Simulation summary

Formula & Case & Theory & Remark & Minimum in-plane principal strain applied to the electrode to match the film (positive for tension) [%] & Upper principal value of the electrode's lattice-mismatch strain when fitted to the film (positive if stretched) [%] \\
\hline
a shorted capacitor of polar (Pca21) HfO2 (001) between B-ended ZrB2(0001) electrodes & 8 cation planes thick, AlB2-type ZrB2 strained to fit the film, abrupt single-domain model, polarization counted from cubic fluorite & r2SCAN+rVV10 & not checked against measurements & -5.0 & -4.8 \\
ferroelectric orthorhombic (Pca2_1) Hf$_{0.5}$Zr$_{0.5}$O$_2$(001) sandwiched between short-circuited Si-terminated WSi$_2$(001) electrodes & 8 cation planes thick, ordered alloy, tetragonal WSi2 strained to fit the film, abrupt single-domain model, polarization counted from cubic fluorite & r2SCAN+rVV10 & not checked against measurements & -0.6 & 3.5 \\
a shorted capacitor of polar (Pca21) Hf0.5Zr0.5O2 (001) between W(110) electrodes & 4 cation planes thick, ordered alloy, bcc W strained to fit the film, abrupt single-domain model, polarization counted from cubic fluorite & r2SCAN+rVV10 & not checked against measurements & 0.3 & 2.1 \\